Simulation summary

Compound  Space group  Case  Method  Remark  Result
gaseous ZnCl2(py)⁻  -  doublet, anion of: dichloro(pyridine)zinc  ωB97X-D3(BJ)  -  Hirshfeld atomic charge of Zn 0.44 e; Hirshfeld partial charge on each chlorine atom -0.44 e; Hirshfeld charge on the pyridine ligand -0.57 e; integrated spin density on the Zn atom (Hirshfeld partitioning) 0.03; Hirshfeld ρs per Cl atom 0.00; Hirshfeld spin population on the pyridine ligand 0.97
scission of surface-bound CH2NCH2 into surface-bound CH2N and CH2 on the N/Ti termination of TiN(100)  -  -  optB88-vdW//rev-vdW-DF2  not checked against measurements  ΔE_rxn (species adsorbed separately) 1.10 eV
initially bare AlN(10-10), after replacing 4.3 N per nm² by 3 Cl each  -  removal of one surface atom as AlCl3(g), 0.93 nm² cell  r2SCAN+rVV10  not checked against measurements; a rebuilt layer, which a real surface needn't reach; an upper bound  ΔE_rem (minimum over sites found, any ligands supplied by the surface) 1.71 eV
clean Mo(110)  -  surface Mo atom (bonded to 10 Mo, and to S of the adsorbate; 0.1 Å above the adsorbate-free surface's top heavy atom; one of 2 alike) beside intact adsorbed MeSH, coverage = 0.89/nm2  RPBE ΔSCF on r2SCAN+rVV10 geometries  its lab check passed, but had no case like this; at best metastable, as a reacted form is lower  Mo 3d5/2 core-electron binding energy (CEBE) from EF on a scale anchored to one measured line 227.71 eV; Mo 3d5/2 core-level shift with respect to the substrate line -0.18 eV
gas-phase dissociative ionization e⁻ + Zr(OiPr)4 → Zr(OiPr)3⁺ + OiPr + 2 e⁻  -  -  B2GP-PLYP-D3(BJ)//ωB97X-D3(BJ)  not checked against measurements  0 K thermochemical limit for the reaction 10.60 eV
diamond cubic Si  Fd-3m  B on Si's site next to In on Si's site, net spin 1 μB at charge -1 and 0 μB at charge -2  HSE06 hybrid DFT  the pair isn't bound at some charges; such barriers missed their lab check, and real ones can be far lower  height of the crossing point above the initial-state minimum in the configuration coordinate diagram, electron capture at q = -1 0.15 eV; Marcus barrier height for electron trapping at the defect with charge -1 0.21 eV; Marcus barrier for hole capture in charge state -2 0.35 eV
Ge  Fd-3m  P on Ge's site at the extrinsic stacking fault on (111), charge +1  r2SCAN (VASP)  not checked against measurements  ΔE_seg (site adjacent to the fault plane, nearest position, negative = segregation favored) -0.017 eV; ΔE_seg (most favorable site near the fault, negative = segregation favored) -0.018 eV
transition state 1 of the SiH2(GeH3)-GeH3 + OH⁻ reaction in water (Si–Ge scission, cluster model of SiGe)  -  3 further explicit waters, etchant at 1 mol/L, associative path; at this point: Si-O forms  ωB97M-V/SMD//B3LYP-D4  -  Si-Ge WBO (bond to leaving group) 0.98; partial charge on the central Si from IAO population analysis 0.37 e; leaving Ge atom charge (IAO) 0.21 e; Wiberg bond order (WBO) of the forming silicon–oxygen bond 0.17
one Xe atom on free-standing monolayer h-BN with a four-atom hole (one N and its three neighbours) whose 6 rim atoms are replaced by O  -  TS geometry for crossing the membrane  r2SCAN+rVV10  -  energy penalty for distortion of the host sheet 1.35 eV; total magnetization 0.00 μB
a Si dangling bond (backed by three C) near the interface of SiO2 on the polar faces of 4H-SiC  -  0.8 Å into the 4H-SiC from interface 1, the Si face, (0001), of 4H-SiC against SiO2, total charge 0, reaction: Si-H + HF → Si-F + H2  RPBE  one path at one site in one model; not checked against measurements  initial state (IS) energy with the noninteracting neutral passivated defect and HF gas molecule as the reference 0.10 eV; saddle-point energy measured from the neutral passivated site and a gas-phase HF molecule at infinite separation 1.49 eV; final-state energy minus the summed energies of the separate neutral passivated site and gas-phase HF molecule -0.35 eV; reaction energy from isolated reactants to isolated products -0.68 eV
amorphous SiO2 with 4.1 OH per nm²  -  reaction O-[C6H15Si]* + HfCl4 → O-HfCl3* + [C6H15Si]Cl at a full inhibitor layer of butyl(dimethylamino)dimethylsilane (bound by SiMe2(nBu)(NMe2) + H* → SiC6H15* + C2H7N; 2.1 per nm²), less one molecule per cell,, 1.45 nm² cell, gas at 10 Pa  transition-state theory on HSE06-D3(BJ)//r2SCAN+rVV10  not checked against measurements; one patch of a glass that a learned potential made; the slab has a lower form; with estimated vibrations  log k (base 10, k in s⁻¹) for the surface reaction from the adsorbed state at 250 °C -2.0
bare Co(0001)  -  full inhibitor layer of acetic acid (bound by AcOH → C2H3O2* + ½ H2), 1.47 nm² cell, 6.8 molecules per nm²  optB88-vdW//r2SCAN+rVV10  r2SCAN+rVV10 missed its lab check on layers' densities and losses  mean reaction energy per molecule -1.05 eV; re-adsorption reaction energy of the least strongly bound molecule -0.86 eV